Calculated properties

[r2SCAN] BiNiIO₆ [P3̄1c], temp. 600 K: lattice thermal conductivity = 2.5 W/mK, κ_lat without phonon-isotope scattering = 2.5 W/mK, lattice contribution to the thermal conductivity with 100 nm grains = 2.2 W/mK, phononic thermal diffusivity = 0.85 mm²/s, CV per unit volume = 2.99 MJ/(m³ K), heat-capacity-weighted anharmonic phonon linewidth as a percentage of frequency = 3.4
[r2SCAN] Ti3Rh5 [Pbam]: vibrational contribution to the free energy at 50 K = 32 meV per atom, vibrational contribution to the free energy at 100 K = 29 meV per atom, vibrational contribution to the free energy at 200 K = 12 meV per atom, vibrational contribution to the free energy at 298 K = -15 meV per atom, vibrational contribution to the free energy at 600 K = -144 meV per atom, vibrational contribution to the free energy at 1000 K = -373 meV per atom